First-principles data

At the PBE0-D3(BJ)//ωB97X-D3(BJ) level, the reaction TiHF₂(g) + e⁻ → TiHF(g) + F⁻(g) (remark: not checked against measurements) shows a thermochemical threshold energy at 0 K of 3.02 eV.